Computed values

The N_i–P_Ru defect pair in Ru (P6_3/mmc) (96-site cell, 1.67 Å separation, no common host neighbours, N with 3 Ru neighbours) was studied in r2SCAN, where its distance of the phosphorus atom from its nominal lattice position equals 0.55 Å.